First-principles data

r2SCAN molecular dynamics gives the recoil ejection of CuCl from the surface of clean Cu(111) surface after addition of 4.6 Cl/nm² (kick along the outward normal to the group CuCl as a whole with ligands that it shared with its neighbours, which has 9 Cu-Cu and 2 Cl-Cu bonds to the surface and whose Cu lies 1.82 Å below the highest atom, 0.66 nm² cell at 0 K, one trajectory after a recoil of 5.135 eV) an instantaneous restoring force experienced by the CuCl moiety at time 182.85 fs of 0.43 eV/Å.